Calculated properties

HSE06 on r2SCAN geometries run on Si [Fd-3m], ordered Bi-for-Si substitution (1 per 16 Si sites), electrically neutral F-43m cell of Si15Bi, tensile test along [111], fully relaxed apart from the imposed strain (remark: on a coarse k-mesh that may miss the band edges) finished: Eg at the highest stress reached in r2SCAN (highest filled to lowest empty state, 0 if the impurity supplies carriers) = 0.00 eV